formula; system; theory; remark; result
amorphous SiO₂ with 4.1 OH/nm²; band of the antisymmetric deformation of CH3 bonded to C (3 modes per cell) at the reacting site before the step O-H* + (O)2Hf(NEtMe)2* → (O)3Hf(NEtMe)* + HNEtMe (earlier: Hf(NEtMe)4 binds at O-H and loses NEtMe as HNEtMe, then the grafted group loses NEtMe as HNEtMe to another O-H), 1.5 nm² supercell; PBEsol; "not checked against measurements; one small patch, and a learned potential made the glass; rough, from few k-points"; integrated IR absorption intensity per cell, summed over both in-plane polarisations 25 km/mol
amorphous HfO₂ with an OH coverage of 6.7 nm⁻²; etch step *Hf + *OH + HF(g) + HF(g) → *Hf-F + HF(g) + H2O(g) (HF turning OH into H2O, with a second HF as the proton's relay), surface unit cell of 1.19 nm²; r2SCAN+rVV10; one patch of a glass that a learned potential made; d(Hf–F) of the new bond in the product 1.97 Å